DFT results

PBE+D3(BJ)+U run on MgCu2O4 (C2/c), neutral Cu-on-Mg antisite, 28-atom cell finished: net spin moment of the cell = 1 μB, largest spin moment on one atom = 0.716 μB
DFT-LDA run on GeLi₂S₄Sr (I4̄2m, tetragonal), Cl_S defect, 6.25% Cl doping, +0.8% biaxial strain in the (001) plane finished: net spin moment of the cell = 0.926 μB, largest spin moment on one atom = 0.159 μB
RPBE run on InGaN2 (Cm), C substituting for N (site 6 of 6), 1 in 18 finished: net spin moment of the cell = 1 μB, largest spin moment on one atom = 0.400 μB
GGA-PBEsol run on Mg2TaMoO6 (R3), neutral Mo vacancy, 40-atom cell (remark: not the ground state) finished: net spin moment of the cell = 6.001 μB, largest spin moment on one atom = 1.535 μB
r2SCAN meta-GGA run on Ge₂HfO₁₆SiSn₄ (Fmmm, orthorhombic), V_Sn (q = 0) defect (site 2 of 2), 24-site supercell finished: net spin moment of the cell = 4 μB, largest spin moment on one atom = 0.447 μB
rev-vdW-DF2 run on beta-germanium(IV) nitride, C_N defect (site 1 of 2), 1/16 substitution finished: net spin moment of the cell = 1 μB, largest spin moment on one atom = 0.377 μB
HSE06 hybrid DFT run on Ga2Al3Sb5 (R3m), neutral Sb vacancy (site 1 of 5), 30-atom cell (remark: doubtful: the moment doesn't fit the electron count, so bands are partly filled on this k-mesh) finished: net spin moment of the cell = 0.500 μB, largest spin moment on one atom = 0.069 μB
mBJ run on O₈Si₃Ti (Immm, orthorhombic), F_O defect (site 2 of 3), 1/24 substitution finished: net spin moment of the cell = 1 μB, largest spin moment on one atom = 0.413 μB
GGA-PBE run on GeN₄Si₂ (P2₁/m, monoclinic), V_N (q = 0) defect (site 1 of 4), 28-site supercell finished: net spin moment of the cell = 0.961 μB, largest spin moment on one atom = 0.399 μB
r2SCAN meta-GGA run on ordered W₀.₂₅Mo₀.₇₅O₃ (Pm, monoclinic), P_O defect (site 4 of 12), doped with 8.33% phosphorus finished: net spin moment of the cell = 0.911 μB, largest spin moment on one atom = 0.393 μB
GGA-PBEsol run on HfZrO4 (P-4m2), Bi substituting for Hf, 12.5% Bi finished: net spin moment of the cell = 1 μB, largest spin moment on one atom = 0.122 μB
GGA-PBEsol run on beta-aluminium hydride, V_H (q = 0) defect, 64-site supercell (remark: doubtful) finished: net spin moment of the cell = 1 μB
r2SCAN meta-GGA run on F₉LuSc₂ (Cmmm, orthorhombic), V_F (q = 0) defect (site 3 of 4), 24-site supercell finished: net spin moment of the cell = 1 μB, largest spin moment on one atom = 0.127 μB
WC run on BSbO4 (I41/amd), Mo substituting for Sb, 25% Mo finished: net spin moment of the cell = 0.969 μB, largest spin moment on one atom = 0.534 μB
GGA-PBE run on As₂Ga₄NP (I4̄, tetragonal), O_N defect, 1/4 substitution (remark: doubtful) finished: net spin moment of the cell = 0.001 μB, largest spin moment on one atom = 0.000 μB
GGA-PBEsol run on In3GaN4 (P3m1), C substituting for N (site 2 of 4), 25% C (remark: doubtful) finished: net spin moment of the cell = 0.206 μB, largest spin moment on one atom = 0.058 μB
r2SCAN meta-GGA run on ordered Mg₀.₅Zn₀.₅O (Cm, monoclinic), Cu_Zn defect (site 3 of 3), doped with 16.7% copper finished: net spin moment of the cell = 0.999 μB, largest spin moment on one atom = 0.666 μB
GGA-PBE run on Al₃As₅Ga₃P (P3m1, trigonal), Sn_As defect (site 5 of 5), doped with 20% tin (remark: doubtful) finished: net spin moment of the cell = 0.273 μB, largest spin moment on one atom = 0.093 μB
r2SCAN meta-GGA run on ZrSiO4 (C2), Ga substituting for Si, 16.7% Ga finished: net spin moment of the cell = 1 μB, largest spin moment on one atom = 0.398 μB
r2SCAN meta-GGA run on B-tantalum(V) oxide (C2/c, monoclinic), N_O defect (site 1 of 3), doped with 5% nitrogen finished: net spin moment of the cell = 1 μB, largest spin moment on one atom = 0.543 μB
r2SCAN meta-GGA run on B3 magnesium selenide, Fe_Mg defect, 1/27 substitution finished: net spin moment of the cell = 4 μB, largest spin moment on one atom = 3.445 μB
GGA-PBE run on GaAl3P3As (Pmm2), neutral Al-on-P antisite (site 3 of 3), 32-atom cell (remark: doubtful: the moment doesn't fit the electron count, so bands are partly filled on this k-mesh) finished: net spin moment of the cell = 1.256 μB, largest spin moment on one atom = 0.103 μB
PBE+U run on diaboleite (Cl₂CuH₄O₄Pb₂), V_Cl (q = 0) defect (4-fold site), 26-site supercell finished: net spin moment of the cell = 1 μB, largest spin moment on one atom = 0.408 μB
GGA-PBE run on MgBi2TiS6 (R3), Cd substituting for Bi (site 2 of 2), 1 in 6 (remark: doubtful) finished: net spin moment of the cell = 0.002 μB, largest spin moment on one atom = 0.000 μB
HSE06 hybrid DFT run on TiSiC2 (P3m1), V substituting for Si (site 2 of 2), under +2% of biaxial strain in the (0001) plane (on the ordered crystal's own axes), 25% V (remark: doubtful) finished: net spin moment of the cell = 0.440 μB, largest spin moment on one atom = 0.433 μB
GGA-PBEsol run on lithium zinc thiophosphate (LiZnPS₄) (I4̄, tetragonal), Sn_P defect, 1/5 substitution (remark: doubtful) finished: net spin moment of the cell = 0.461 μB, largest spin moment on one atom = 0.034 μB
GGA-PBEsol run on silicon dioxide (SiO₂) (Fddd, orthorhombic), V_Si (q = 0) defect, 36-site supercell finished: net spin moment of the cell = 3.999 μB, largest spin moment on one atom = 0.798 μB
rev-vdW-DF2 run on ordered CdSe₀.₅Te₀.₅ (P4̄m2, tetragonal), Sb_Se defect, doped with 12.5% antimony (remark: doubtful) finished: net spin moment of the cell = 0.245 μB, largest spin moment on one atom = 0.038 μB
PBE+D3 run on Al₂AsGaP₂ (P3m1, trigonal), Hg_Al defect (next to 3 As and 1 P), 1/8 substitution (remark: doubtful: the cell isn't fully relaxed) finished: net spin moment of the cell = 0.555 μB, largest spin moment on one atom = 0.148 μB
GGA-PBE run on Li₂NbO₆Sb (R3, rhombohedral), V_Nb (q = 0) defect, 40-site supercell finished: net spin moment of the cell = 5 μB, largest spin moment on one atom = 0.649 μB
PBEsol+U run on copper metavanadate (CuV₂O₆) (P1̄, triclinic), v_O (q = 0) defect (site 3 of 3), 36-site supercell finished: net spin moment of the cell = 2 μB, largest spin moment on one atom = 0.516 μB
GGA-PBEsol run on CNa₂SSr₂ (P6̄, hexagonal), V_Na (q = 0) defect (6-fold site), 36-site supercell finished: net spin moment of the cell = 1 μB, largest spin moment on one atom = 0.145 μB